formula & space group & case & measured & theory & remark & result \\
\hline
SiGe$_3$N$_4$O$_2$ & P1 & - & - & PBEsol & - & ε(0) 8 \\
Mg2CdZnTe3Se & Pmm2 & - & - & r2SCAN & - & formation energy from the elements -0.9 eV/atom \\
BaAu$_3$In & I4mm & - & - & vdW-DF3-opt2 & - & V/N 26 A^3/atom \\
AgTlTe & Pnma & - & formation enthalpy -0.217 eV/atom (298 K, EMF) & HSE06 & doubtful: it includes the strain energy of another functional's geometry & formation energy from the elements -0.3 eV/atom \\
Sr$_2$Cd$_4$AlInSi$_2$ & C2 & - & - & OFR2 & - & density of states within about 0.2 eV of the Fermi energy 0.224 states/eV per atom \\
BeCdHgS$_3$ & Cm & - & - & DD-r2SCANH & - & computed band gap 2.2 eV \\
Sr2YAgSe4 & P2/m & - & - & PBEsol & doubtful & mean electronic dielectric constant ε$_∞$ 7.295; long-wavelength index of refraction (isotropic average) 2.701 \\
TiFeNiAl & F-43m & +1.5% biaxial strain in the (001) plane & - & r2SCAN & - & V/N 13 A^3/atom \\
AgAl7 & C2/m & on the lattice of CuAl7 & - & PBEsol & - & λ 0.373; average distance an electron travels between collisions at 300 K 15.09 nm \\
zinc-blende AlN & - & strained +1.2% in shear between [001] and [110] & - & AM05 & - & lowest zone-center optical phonon frequency (negative if imaginary) 647.4 cm-1 \\
Cu$_2$HfAs$_2$ & P-3m1 & - & - & r2SCAN+D3(BJ)+SOC & - & formation energy from the elements -0.5 eV/atom \\
Sr$_2$Ag$_6$Al$_3$Ga & P-6m2 & - & - & HSE06 & - & computed band gap 0.0 eV \\
cubic SrF$_2$ & Fm-3m & Pnma symmetry before optimization & formation enthalpy -1216.3 kJ/mol (298 K) & RPA@r2SCAN & doubtful: a label or description may not fit the structure that was computed & formation energy from the elements -4.2 eV/atom \\
Ga2S2Te & I41md & +1.5% biaxial strain in the (110) plane, other dimensions held & - & r2SCAN & - & lowest zone-center optical phonon frequency (negative if imaginary) 50.22 cm-1; mean electronic dielectric constant ε$_∞$ 5.678; long-wavelength index of refraction (isotropic average) 2.383 \\
ZrGe & Cmcm & +1.5% (001) biaxial strain & - & LDA & without LO-TO splitting & ω$_{max}$(Γ) 252 cm-1 \\
La2O2Se & I4/mmm & -0.5% biaxial strain in the (001) plane & - & PET-OMat-S (machine-learned potential) & - & E(ε) − E(0) 0.607 meV per atom; ⟨σ$_∥$⟩ (tension positive) -0.941 GPa \\
Ca2Co3Au & R-3m & -2% biaxial strain in the (10-10) plane & - & HISS & - & computed band gap 0.0 eV \\
Pt$_2$AgIn & P4/mmm & - & - & HSE06 & without LO-TO splitting & ω$_{max}$(Γ) 181 cm-1 \\
alpha-Pt$_2$Si & - & - & formation enthalpy -213 kJ/mol, or -0.737 eV/atom (298 K) & rev-vdW-DF2 & - & formation energy from the elements -0.6 eV/atom \\
ZrPtAg$_2$ & Cmcm & lattice fixed to that of ZrPtPd$_2$ & - & PBEsol & - & bulk resistivity at room temperature 55 μΩ-cm \\
Hf$_2$Cu & P4/mmm & - & - & LDA+SOC & doubtful: it includes the strain energy of another functional's geometry & formation energy from the elements -0.1 eV/atom \\
CdHg$_3$Te$_4$ & Amm2 & - & - & r2SCAN & - & lowest zone-center optical phonon frequency (negative if imaginary) 16.33 cm-1 \\
W$_6$RhNi & Pm-3 & - & - & MS-B86bl & - & density of states within about 0.2 eV of the Fermi energy 1.101 states/eV per atom \\
Ti4GaGeN2 & P-6m2 & - & - & HISS & - & computed band gap 0.0 eV \\
In$_4$N$_3$P & P3m1 & - & - & HSE06 & - & lowest zone-center optical phonon frequency (negative if imaginary) 46.70 cm-1 \\
Sr2CaSbBr2Cl & P4/mmm & - & - & r2SCAN & - & ε(0) 14 \\
AsOF & Cc & - & - & AFQMC & - & cohesive energy per atom 3.894 eV/atom \\
IrCuZnAl & I-4m2 & lattice fixed to that of IrCuZnGa & - & PBEsol & without LO-TO splitting & ω$_{max}$(Γ) 303 cm-1 \\
Ta$_2$Re$_2$S$_7$Se & P3m1 & - & - & HSE06+D3(BJ) & - & magnetic moment 0.3 μB per atom \\
Ti$_3$Mg$_2$ & R-3m & -2.4% (0001) biaxial strain & - & LDA (VWN) & - & density of states within about 0.2 eV of the Fermi energy 1.544 states/eV per atom; electron spin polarization in an energy window around E$_F$ 4.89 %; maximum local spin moment 0.556 μB \\
Al$_{6}$GaInN$_{8}$ & P3m1, #156 & - & - & PET-MAD-S 1.6 (machine-learned potential) & - & V/N 11 A^3/atom \\
Ga$_5$AlN$_2$P$_4$ & P3m1 & +1.6% (11-20) biaxial strain & - & r2SCAN & without LO-TO splitting & ω$_{max}$(Γ) 623 cm-1 \\